Cu₈Zn₂GaGe [P1̄] by DFT-PBEsol → average nearest-neighbor distance around Ge (CN = 12) 2.607 angstrom
FeIr2Pt [I-4m2], (100) surface, 3.8 Å film by BLYP → density of states within about 0.2 eV of the Fermi energy 1.150 states/eV per atom, spin polarization ratio near the Fermi energy -10.16 %, maximum atom-resolved spin moment 3.166 μB
Mn4Ir3PtSn4 [P-43m] by DFT-PBEsol (remark: not the ground state) → density of states within about 0.4 eV of the Fermi energy 0.812 states/eV per atom, spin polarization ratio near the Fermi energy -26.98 %, G_H 31.13 GPa, E_VRH 86.49 GPa, largest normal-mode wavenumber at the simulation cell's Brillouin-zone center 203.4 cm^-1, maximum atom-resolved spin moment 3.492 μB
Sc₂Ag₂SnS₆ (010) [C2/m], film thickness 16.7 Å by r2SCAN+rVV10 → electron affinity (EA) 4.34 eV
Ba₂Mg₄AgAuSi₂ [Amm2] by MS-PBEl → density of states within about 0.4 eV of the Fermi energy 0.417 states/eV per atom, ΔH_mix relative to BaMg₂AuSi (I4mm) and BaMg₂AgSi (I4mm) -0.159 meV atom⁻¹
Mg₂Cd₂ZnS₅ [Imm2] by DFT-PBEsol → enthalpy of formation -0.98 eV/atom
ordered Hf₀.₂Ti₀.₈C [I4/m] by MACE-MPA-0 (machine-learned potential) → G_H 190.8 GPa, E_VRH 457.3 GPa, c11 536.1 GPa, c12 121.9 GPa, c13 98.23 GPa, c33 562.6 GPa
RhTaO₄ (001) [P2/c], film thickness 7.7 Å by HSE12s → electron affinity (EA) 5.09 eV
Ga₇P₃As₂Sb₂ [P1] by DFT-r2SCAN → length of lattice vector a 4.036 angstrom, b 9.017 angstrom, cell parameter along the c axis 9.880 angstrom
Zr₃Te₂ [I4/mmm], neutral Te vacancy, 25-atom supercell, Zr-rich conditions by PET-MAD-S 1.6 (machine-learned potential) (remark: doubtful: it includes the strain energy of another functional's geometry) → defect formation enthalpy ΔH_f 1.12 eV
SbAt₃ [R3̄], two-dimensional (2D) nanosheet, number of layers: 3 by DFT (LDA) → electron affinity (EA) 4.25 eV
Pb2FeNbO6 [Amm2], neutral Pb vacancy, 30-atom cell by DFT-PBEsol (remark: not the ground state; doubtful) → total magnetization of the cell 11.86 μB
Ba₂ZnAsSb [P2₁/m], neutral As vacancy, periodic cell with 30 atoms by DFT-r2SCAN → mean outward NN displacement Δr around the defect -0.493 angstrom, maximum change in position of a host atom 0.495 angstrom
SrPtGa₃ [I4mm] by DFT-PBEsol (remark: without LO-TO splitting) → ω_max(Γ) 205 cm^-1
HfScNi₂Al₁₀ [I4/mmm] by DFT-HSE06 (remark: doubtful: it includes the strain energy of another functional's geometry) → enthalpy of formation -0.51 eV/atom
CoPt₃ [Pm3̄m], Rh atom occupying a Co lattice site, 1 of 8 replaced by SOGGA (remark: doubtful) → total magnetization of the cell 20.57 μB